Computed values

Compound & System & Functional & Remark & Bond distance R_O–O [Å] & Harmonic wavenumber of the highest localised defect vibration (host immobilised) [cm⁻¹] & Bader charge averaged over those O atoms [e] \\
\hline
an interstitial O2 molecule in amorphous Ga-Zn oxide (Ga:Zn = 2:1) & charge -1, as a superoxide ion, with O bonded to Zn at 2.06 Å, and O bonded to Zn at 2.15 Å, Zn at 2.29 Å & r²SCAN & a learned potential made the glass & 1.334 & 1151 & -0.41 \\
interstitially incorporated O$_2$ molecule in underdense amorphous InGaZnO$_4$ (density 5.53 g cm⁻³) & charge -2, as a peroxide ion, with O bonded to Zn at 2.04 Å, In at 2.35 Å, and O bonded to Ga at 1.88 Å, In at 2.26 Å & r²SCAN & a learned potential made the glass & 1.496 & 835 & -0.72 \\
peroxo species hosting self-trapped holes (charge state +2) in amorphous In-Ga-Zn-O (cation composition 1:1:4) & charge +2, as a peroxide ion, with O bonded to Ga at 1.91 Å, Zn at 2.04 Å, and O bonded to Zn at 2.13 Å, Zn at 2.21 Å, In at 2.25 Å & r²SCAN & a learned potential made the glass; the holes would rather be in the valence band & 1.498 & 835 & -0.71 \\
amorphous In-Zn-O (In:Zn = 1:3) containing one interstitial O$_2$ molecule & charge -2, as a peroxide ion, with O bonded to Zn at 2.14 Å, In at 2.14 Å, Zn at 2.43 Å, and O bonded to Zn at 1.96 Å, Zn at 2.03 Å & r²SCAN & a learned potential made the glass; in a larger cell the conduction band may take its electrons & 1.493 & 855 & -0.71 \\
O interstitial in an amorphous In-Ga mixed oxide (In:Ga = 3:1 by moles of metal) & charge 0, as a peroxide ion, with O bonded to In at 2.12 Å, In at 2.24 Å, and O bonded to In at 2.20 Å, In at 2.28 Å & r²SCAN & a learned potential made the glass & 1.487 & 876 & -0.72 \\
interstitial O$_2$ molecule in amorphous In-Ga-Zn oxide (In:Ga:Zn = 10:1:1) & charge -2, as a peroxide ion, with O bonded to In at 2.22 Å, In at 2.35 Å, and O bonded to Zn at 1.99 Å, In at 2.31 Å & r²SCAN & a learned potential made the glass; in a larger cell the conduction band may take its electrons & 1.481 & 858 & -0.70 \\
an interstitial O2 molecule in amorphous In-Ga-Zn oxide (In:Ga:Zn = 1:2:1) & charge -2, as a peroxide ion, with O bonded to Ga at 1.89 Å, In at 2.30 Å, and O bonded to In at 2.20 Å, In at 2.31 Å & r²SCAN & a learned potential made the glass & 1.480 & 860 & -0.71 \\
amorphous In-Zn-O (In:Zn = 1:1) containing one interstitial O$_2$ molecule & charge -2, as a peroxide ion, with O bonded to Zn at 2.01 Å, In at 2.13 Å, Zn at 2.22 Å, and O bonded to In at 2.14 Å, In at 2.36 Å & r²SCAN & a learned potential made the glass & 1.463 & 883 & -0.70 \\
O interstitial in an amorphous In-Zn mixed oxide (In:Zn = 1:2 by moles of metal) & charge 0, as a peroxide ion, with O bonded to Zn at 1.99 Å, In at 2.13 Å, Zn at 2.45 Å, and O bonded to Zn at 2.08 Å, In at 2.30 Å, In at 2.31 Å & r²SCAN & a learned potential made the glass & 1.473 & 880 & -0.71 \\
peroxo species hosting self-trapped holes (charge state +2) in amorphous In-Ga-Zn-O (cation composition 5:1:6) & charge +2, as a peroxide ion, with O bonded to Zn at 2.05 Å, In at 2.15 Å, and O bonded to Zn at 1.99 Å, In at 2.12 Å & r²SCAN & a learned potential made the glass; the holes would rather be in the valence band & 1.475 & 894 & -0.70 \\
amorphous In-Zn-O (In:Zn = 2:1) containing one interstitial O$_2$ molecule & charge -1, as a superoxide ion, with O bonded to Zn at 2.04 Å, Zn at 2.04 Å, and O bonded to Zn at 2.28 Å & r²SCAN & a learned potential made the glass; in a larger cell the conduction band may take its electrons & 1.319 & 1194 & -0.40 \\
an interstitial O2 molecule in amorphous In-Zn oxide (In:Zn = 1:5) & charge -2, as a peroxide ion, with O bonded to Zn at 1.97 Å, Zn at 1.98 Å, and O bonded to Zn at 2.13 Å, In at 2.19 Å, Zn at 2.37 Å & r²SCAN & a learned potential made the glass & 1.484 & 870 & -0.71 \\
O interstitial in an amorphous In-Ga mixed oxide (In:Ga = 1:1 by moles of metal) & charge 0, as a peroxide ion, with O bonded to Ga at 1.96 Å, Ga at 2.01 Å, and O bonded to Ga at 1.89 Å & r²SCAN & a learned potential made the glass & 1.481 & 882 & -0.72 \\
interstitial O$_2$ molecule in amorphous In-Ga-Zn oxide (In:Ga:Zn = 2:1:3) & charge -2, as a peroxide ion, with O bonded to Ga at 1.97 Å, Zn at 2.10 Å, Zn at 2.35 Å, and O bonded to Zn at 2.09 Å, Zn at 2.17 Å, In at 2.55 Å & r²SCAN & a learned potential made the glass & 1.483 & 854 & -0.71 \\
an interstitial O2 molecule in amorphous In-Ga-Zn oxide (In:Ga:Zn = 3:2:1) & charge 0, as a triplet O2 molecule, with O bonded to no metal, and O bonded to no metal & r²SCAN & a learned potential made the glass & 1.212 & 1507 & -0.08 \\
an interstitial O2 molecule in amorphous In2O3 & charge -1, as a superoxide ion, with O bonded to In at 2.17 Å, In at 2.32 Å, and O bonded to In at 2.46 Å & r²SCAN & a learned potential made the glass; in a larger cell the conduction band may take its electrons & 1.322 & 1153 & -0.40 \\
self-trapped holes (a peroxide at charge +2) in amorphous In-Ga-Zn oxide (In:Ga:Zn = 5:1:3) & charge +2, as a peroxide ion, with O bonded to Zn at 2.11 Å, In at 2.29 Å, In at 2.40 Å, and O bonded to Zn at 1.92 Å, Zn at 1.99 Å & r²SCAN & a learned potential made the glass; the holes would rather be in the valence band & 1.503 & 821 & -0.71 \\
amorphous In-Ga-O (In:Ga = 1:5) containing one interstitial O$_2$ molecule & total charge 0, triplet O$_2$ configuration, both O atoms without bonds to metal atoms & r²SCAN & a learned potential made the glass & 1.206 & 1582 & -0.04 \\
amorphous In-Ga-O (In:Ga = 2:1) containing one interstitial O$_2$ molecule & charge -2, as a peroxide ion, with O bonded to Ga at 2.00 Å, In at 2.14 Å, and O bonded to Ga at 2.11 Å, In at 2.19 Å & r²SCAN & a learned potential made the glass & 1.466 & 901 & -0.70 \\
an interstitial O2 molecule in amorphous Ga2O3 & charge -1, as a superoxide ion, with O bonded to no metal, and O bonded to Ga at 2.09 Å, Ga at 2.26 Å & r²SCAN & a learned potential made the glass & 1.327 & 1163 & -0.39 \\